Simulation summary

Task: estimate the HSE06 on r²SCAN geometries result for an O atom (bonded to 3 Ga at 1.86 to 1.88 Å) in amorphous InGaZnO$_4$ (non-defective cell, melt-quench realization 5) (remark: such values missed their lab check; a learned potential made the glass).
Answer: ¹⁷O quadrupolar coupling constant C_Q 5.88 MHz